We ran r2SCAN+rVV10 on one Cu atom on free-standing pristine monolayer 1H-WSe2, at 6% biaxial tension (where it lands) (remark: this method missed its lab check) and found that its distance from the sheet's mid-plane is 2.61 Å.
When the reaction SiI3⁺(g) → SiI2(g) + I⁺(g) is calculated with ωB97M-V//ωB97X-D3(BJ) (remark: not checked against measurements), the dissociation energy at 0 K is 4.49 eV.
When anatase-type TiO2 doped with 1 Ti-site V and 1 O-site N per 8 formula units (lowest-energy config. found, stress = 0, SG Cm) is calculated with r2SCAN+rVV10 (remark: not checked against measurements), the computed band gap is 1.97 eV.
When an O atom (bonded to 3 In and 1 Zn; 2.47 Å from the defect) at an O vacancy holding one H (charge -1; as H on metal; the missing O was bonded to 3 In and 1 Zn; nearest metals In at 1.7 Å, In at 2.0 Å, In at 2.3 Å, In at 3.5 Å and In at 3.9 Å) in amorphous indium gallium zinc oxide with an atomic ratio of In:Ga:Zn = 10:1:1 is calculated with r2SCAN (remark: such values missed their lab check; a learned potential made the glass; it may ionize in a larger cell; metals trap two of the electrons, and in HSE06 such forms are almost never as stable as charge +1), the quadrupole coupling C_Q of ¹⁷O is 3.02 MHz and the field-gradient asymmetry η is 0.58.
We ran PBE0-D3(BJ)//ωB97X-D3(BJ) on the gas-phase dissociation InCpMe → InMe + Cp (remark: not checked against measurements) and found that its bond dissociation energy at 0 K is 1.21 eV.
When an ordered alloy with Ge on 1 of 16 Si sites in Si in Fd-3m (neutral Si15Ge cell of symmetry F-43m, in tension along [111], other stresses relaxed) is calculated with r2SCAN, the distance between the Si-Si neighbours that the load stretches most (at 0% tensile strain) is 2.362 Å, the distance between the Si-Si neighbours that the load stretches most (at 1% tensile strain) is 2.377 Å, the distance between the Si-Si neighbours that the load stretches most (at 2.5% tensile strain) is 2.401 Å, the distance between the Si-Si neighbours that the load stretches most (at 5% tensile strain) is 2.445 Å, the distance between the Si-Si neighbours that the load stretches most (at 7.5% tensile strain) is 2.495 Å and the distance between the Si-Si neighbours that the load stretches most (at 10% tensile strain) is 2.551 Å.
When the aqueous cleavage of the Si-O bond of Si(OH)-O at a corner of the prism Si6O9, on the edge between its two triangles, whose other corners bear H (a cluster model of SiO2) by HF2⁻ (explicit solvation by 3 further H2O, 1 mol dm⁻³ etchant, by an associative mechanism) is calculated with ωB97M-V/SMD//B3LYP-D4 (remark: this method missed its lab check), the Gibbs energy barrier at 25 °C (largest rise from the reactants or any minimum reached first) is 52.6 kJ/mol, the log10 of the Eyring rate per bond in s⁻¹ (25 °C, 1 mol/L of etchant) is 3.6 and the log10 of the second-order Eyring rate constant per bond in L mol⁻¹ s⁻¹ (25 °C, dilute limit) is 3.6.
We ran transition-state theory on r2SCAN+rVV10 on a single Co adatom on the Mo(110) surface alloy with 25 at.% In in the outermost layer (remark: not checked against measurements; the added element's arrangement is assumed) and found that its rate per path of hopping in the easiest direction (25 °C) is 0.00035 s⁻¹, its rate per path of hopping in the easiest direction (100 °C) is 0.59 s⁻¹, its rate per path of hopping in the easiest direction (250 °C) is 2800 s⁻¹ and its rate per path of hopping in the easiest direction (400 °C) is 310000 s⁻¹.
We ran r2SCAN on migration of the K interstitial in baddeleyite-type HfO2 (path: the lowest for long-range travel along one line, charge +1) (remark: a rival form or path lies close; not checked against measurements) and found that its migration volume (positive if pressure raises the barrier) is 8.5 Å³, its slope of the migration barrier with tensile biaxial strain in the (001) plane is -121 meV/% and its slope of the migration barrier with tensile strain under uniaxial stress along [100] is -86 meV/%.
When a Ga atom (neighbours O at 1.83, 1.84 and 1.88 Å; nearest metal Ga at 3.16 Å; 1.89 Å from the defect) with the most spin in its sphere at an O vacancy (charge +1; the missing O was bonded to 2 In, 1 Ga and 1 Zn; nearest metals Ga at 1.9 Å, In at 2.4 Å, In at 2.5 Å, Zn at 2.5 Å and In at 3.6 Å) in amorphous indium gallium zinc oxide with an atomic ratio of In:Ga:Zn = 3:1:1 is calculated with HSE06 on r2SCAN geometries (remark: a learned potential made the glass; it may ionize in a larger cell; this form is never the stable one in HSE06), the net s spin on the atom (in its PAW sphere) is 0.081 electrons, the net p spin on the atom (in its PAW sphere) is 0.075 electrons and the net d spin on the atom (in its PAW sphere) is 0.010 electrons.
When F replacing O complexed with Al replacing Hf in monoclinic HfZrO4 in Pc, No. 7 (ferroelectric orthorhombic phase with alternating (001) planes of Hf and Zr, q = 0, at the O site neighboring 2 Hf at 2.04–2.13 Å and 1 Zr at 2.17 Å) is calculated with r2SCAN (remark: such values missed their lab check, which had only other elements; the frozen core may make Hf's shifts 10 to 20% too large), the initial-state Hf 4f binding-energy shift from the perfect crystal (one atom 3.2 Å from the defect's centre) is 0.19 eV and the initial-state Hf 4f binding-energy shift from the perfect crystal (one atom 3.8 Å from the defect's centre) is -0.27 eV.
When the gas-phase reaction Ba(hfac)2 + H2O → Ba(OH)(hfac) + Hhfac (hfac: hexafluoroacetylacetonato) is calculated with ωB97M-V//PBE0-D3(BJ) (remark: not checked against measurements), the reaction enthalpy at 298 K is 134.8 kJ/mol, the Gibbs energy of reaction at 298 K and 1 bar is 120 kJ/mol, the Gibbs energy of reaction at 500 K and 1 bar is 108 kJ/mol and the Gibbs energy of reaction at 700 K and 1 bar is 95 kJ/mol.